r²SCAN+rVV10, without spin-orbit coupling, at 300 K predicts that BaLaAuS$_3$ (space group Cmcm) has a m*$_{DOS}$,e of 1.21 mₑ and a hole DOS mass of 0.99 mₑ.

r²SCAN+rVV10 predicts that Ca$_2$(O$_2$)F$_2$ (space group P$\bar{3}$m1) has a m*$_{DOS}$,e of 1.14 mₑ, a smallest splitting between the lowest and next conduction bands near the conduction band minimum of 0.90 eV, a m*$_e$ along the lightest axis of 0.97 mₑ, a m*$_e$ along the heaviest axis of 1.32 mₑ, an abs(E$_c$↑ − E$_c$↓) of 0.00 eV and an interband spacing to the next-higher band at the electron band edge of 1.05 eV.